cubic Zn3BeSe4 (P-43m, No. 215) | r²SCAN+rVV10 | lowest optical phonon frequency ω_opt(Γ): 73 1/cm | highest zone-centre vibrational frequency including the LO shift: 477 1/cm | reciprocal effective permittivity for polarons (1/ε∞ − 1/ε0): 0.0500
Sr2SbBr (R-3m) | r²SCAN+rVV10 | lowest optical phonon frequency ω_opt(Γ): 63 1/cm | highest zone-centre vibrational frequency including the LO shift: 175 1/cm